{"formula": "FeScAlVN₄", "sg": "Cm, #8", "xc": "DFT-r2SCAN", "formation energy [eV per atom]": -1.25}
{"formula": "Ti₂Zn₃Si", "sg": "Cmcm, #63", "xc": "DFT-r2SCAN", "formation energy [eV per atom]": -0.37}